B1WC gives Ga4CN2O (I-42m) a theoretical bandgap energy of 2.65 eV.

HSE06 gives ordered CaSn0.5Ge0.5As2 (I-4) a theoretical smallest valence-to-conduction band gap at the same k-point of 1.446 eV and a reciprocal of the direction-averaged inverse hole effective mass of 0.296 m₀.

LC-ωPBE predicts that Ga4BiAs3 (P-43m) has a theoretical smallest valence-to-conduction band gap at the same k-point of 4.669 eV.

LAK gives BaPtSbGe2 (Fmm2) a D(E) averaged from about 0.4 eV below to about 0.4 eV above EF of 0.257 states/eV per atom.

LDA gives KScO2 (P63/mmc) (fixed KLuO2 cell) a theoretical bandgap energy of 3.53 eV.

r²SCAN predicts that TiSi3O8 (P2/m) has a theoretical smallest valence-to-conduction band gap at the same k-point of 1.586 eV.

SCAN gives ZnSnP2 (P-4m2) (biaxially strained by -0.8% in the (001) plane) an energy relative to the unstrained structure of 1.036 meV per atom and an average in-plane stress (tensile positive) of -0.873 GPa.

r²SCAN gives Ga2AlBSb4 (I-42m) a crystal density of 5.316 g/cc, a mean NN distance of 2.446 Å, a lattice constant a of 5.945 Å, a length of lattice vector c of 11.74 Å and a mean first-shell distance at the Sb site of 2.321 Å.

PET-OMAD-S (machine-learned potential) predicts that AgAl5 (Pmmm) has a volume per atom of 16.2 Å3/atom.

PBEsol gives ZrAg2In4 (P4/mmm) a bulk modulus B0 of 84 GPa.

PET-OMAD-S (machine-learned potential) gives BaCd2AgSi (I4mm) a stiffness matrix element C44 of 31.41 GPa, an isotropic Poisson ratio (VRH) of 0.301, a longitudinal wave velocity of the polycrystalline aggregate of 3.529 km/s, a S-wave velocity of the polycrystalline material of 1.881 km/s and a Debye temperature from elastic wave velocities of 217.4 K.

r²SCAN predicts that InBSb2 (P-4m2) (+2% strain applied along the [100] axis) has a lowest q = 0 optical phonon frequency ν_opt (minus sign if imaginary) of 28.55 1/cm.